We ran HSE06 on Li7TaO6 in R3, rhombohedral and found that its computed E_gap is 6.13 eV.
When SrMg2FeH8 in P-3m1, trigonal is calculated with r2SCAN, the volume is 9.4 Å³ per atom.
We ran r2SCAN+U on Ba2FeUO6 in Fm-3m, cubic and found that its formation energy from the elements is -3.05 eV/atom.
When Ba2ZnO3 in R-3, rhombohedral (non-spin-polarized) is calculated with r2SCAN+U, the formation energy from the elements is -2.35 eV/atom.
We ran r2SCAN+rVV10 on CdTlAs in Pnma and found that its B_0 is 50 GPa.
We ran HSEsol on MgS2 in Pnnm, orthorhombic and found that its formation energy from the elements is -1.06 eV/atom.
When scheelite-type CaZnF4 is calculated with DD-r2SCANH with spin-orbit coupling, the computed E_gap is 11.16 eV.
We ran PBE0 on KAtF4 in I4/mcm, tetragonal and found that its volume is 20.4 Å³ per atom.